Calculated properties

## Ga$_2$Cu$_4$TiMg in P4/mmm, #123
r2SCAN results
elastic constant (C11): 230 GPa
elastic constant (C12): 29.6 GPa
elastic constant (C13): 111 GPa
elastic constant (C33): 154 GPa
elastic constant (C44): 76.9 GPa
elastic constant (C66): 14.8 GPa

## CoNbO4 in C2/m
r2SCAN+U results
elastic constant (C46): -8.0 GPa

## MnP$_2$O$_7$ in P2$_1$/c, #14
r2SCAN+U results
elastic constant (C44): 101 GPa
elastic constant (C55): 54.0 GPa
elastic constant (C66): 74.0 GPa
elastic constant (C15): -7.1 GPa
elastic constant (C25): -33.2 GPa
elastic constant (C35): -7.6 GPa

## Ge$_3$TeSe$_2$ in P3m1, #156
r2SCAN+rVV10 results
elastic constant (C11): 106 GPa
elastic constant (C12): 26.0 GPa
elastic constant (C13): 24.7 GPa
elastic constant (C33): 39.0 GPa
elastic constant (C44): 34.6 GPa
elastic constant (C14): 22.2 GPa

## PtSi$_3$As$_2$ in P1, #1
r2SCAN results
elastic constant (C45): -7.7 GPa
elastic constant (C46): -20.5 GPa
elastic constant (C56): 5.2 GPa

## Ca3LaB24 in Cmmm
r2SCAN results
elastic constant (C44): 223 GPa
elastic constant (C55): 58.7 GPa
elastic constant (C66): 59.7 GPa

## Ga$_5$PtV$_6$ in Immm, #71
r2SCAN results
elastic constant (C11): 164 GPa
elastic constant (C12): 103 GPa
elastic constant (C13): 143 GPa
elastic constant (C22): 247 GPa
elastic constant (C23): 85.2 GPa
elastic constant (C33): 157 GPa

## Co3ZnAl2 in P4/mmm
r2SCAN results
elastic constant (C11): 284 GPa
elastic constant (C12): 100 GPa
elastic constant (C13): 96.8 GPa
elastic constant (C33): 205 GPa
elastic constant (C44): 155 GPa
elastic constant (C66): 151 GPa